compound	space group	functional	E_form [eV per atom]
tetragonal Bi4Au2Ba	P4_2/mnm	r²SCAN+rVV10	-0.34
triclinic C11H14N2O3Pt	P-1	r²SCAN+rVV10	-0.18
monoclinic CrTl2CsCl6	P2_1/c	r²SCAN+U+rVV10	-1.50
BaCo2B2	I4/mmm	r²SCAN	-0.22
MgSb	Pbca	r²SCAN+rVV10	-0.36
monoclinic CoLi8N3	C2/m	r²SCAN	-0.44
hexagonal NiSc6Si2	P-62m	r²SCAN	-0.54
triclinic C12H14O5S	P-1	r²SCAN+rVV10	-0.17